Computed values

| Crystal | Case | Functional | Net spin on all the Ga atoms [electrons] | Net spin on all the N atoms [electrons] | Net spin on all the Sc atoms [electrons] | Net spin on all the Zn atoms [electrons] |
|---|---|---|---|---|---|---|
| hexagonal gallium mononitride | Sc–Zn defect pair (Sc$_\text{Ga}$–Zn$_\text{Ga}$), spin-1/2 center with charge 0, near-Cs symmetry | r2SCAN on HSE06 geometries | -0.03 | 0.99 | 0.01 | 0.04 |